Computed values

formula, symmetry, case, method, result
Ba4Hf3TiO11, No. 99, -, BEEF-vdW, DOS near EF (about ±0.4 eV) 0.294 states/eV per atom
TiMo3Se2Te6, P3m1, "-1.5% biaxial strain in the (0001) plane, other dimensions held", rev-vdW-DF2, DOS near EF (about ±0.4 eV) 0.376 states/eV per atom; energy relative to the unstrained structure 5.526 meV atom⁻¹; mean in-plane stress σ∥ (positive = tensile) -2.344 GPa